Formula	System	Theory	Remark	Result
amorphous InGaZnO4 (cooled at 270 K/ps)	O atom (neighbours Zn at 1.88 Å (which has 3 O), In at 2.04 Å (3 O), In at 2.08 Å (5 O); 2.81 Å from the defect) at an O vacancy holding one H (charge 0; as H on metal; the missing O was bonded to 1 In, 1 Ga and 2 Zn; nearest metals Ga at 1.9 Å, Zn at 2.4 Å, Zn at 2.5 Å, In at 2.9 Å and Ga at 3.4 Å)	LAK on r2SCAN geometries	not checked against measurements; a learned potential made the glass; this form is never the stable one in HSE06	A_iso(¹⁷O) -31.8 MHz; smallest-magnitude principal value of the ¹⁷O hyperfine tensor -22.1 MHz; ¹⁷O hyperfine coupling Ayy (intermediate-magnitude principal value) -22.6 MHz; principal value of A(¹⁷O) with the largest magnitude -50.8 MHz
methylated amorphous SiO2 (a model of SiOCH), with 2.8 Si-CH3 and 1.4 OH per nm²	MoOCl4 adsorbed, 1.45 nm² cell	HSE06-D3(BJ)//r2SCAN+rVV10	not checked against measurements; one patch of a glass that a learned potential made; the slab may have a lower form	energy change on adsorption of the intact molecule (negative if bound) -0.90 eV